compound & symmetry & method & remark & Pugh's ratio B/G & longitudinal sound velocity v$_L$ [km s⁻¹] & transverse sound velocity [km s⁻¹] & mean sound velocity v$_m$ [km s⁻¹] & characteristic Debye temperature Θ [K] & κ$_L$,min [W m⁻¹ K⁻¹] \\
\hline
Mg3Ag4Zn2 & C2/m & DFT-r2SCAN & metallic, and in good metals electrons carry most of the heat & 3.08 & 4.05 & 1.93 & 2.17 & 251 & 0.67 \\